Simulation summary

formula & symmetry & system & functional & remark & calculated smallest direct gap [eV] \\
\hline
Mg2Cd2Zn3S7 & Cm, monoclinic & - & GW (G₀W₀@r2SCAN) & - & 3.433 \\
Pb2NaCuS2F2 & P-4m2, tetragonal & - & DFT-PBEsol & - & 1.386 \\
BaSrZr2O6 & R3m, rhombohedral & P = 10 GPa & BLYP & doubtful: the cell's symmetry or starting geometry may have kept it from a lower structure & 3.522 \\
MgCd2ZnSe4 & P1, triclinic & - & LC-ωPBE & - & 6.736 \\
Cd3Zn5S4Se4 & P3m1, trigonal & P = 2 GPa & GLLB-SC & - & 1.761 \\
Ga2NP & Cm, monoclinic & - & HSE03 & - & 0.677 \\
Al2SeS & Cm & - & DFT (LDA) & - & 2.074 \\
PbB2O4 & Cccm & - & vdW-DF-cx & - & 2.489 \\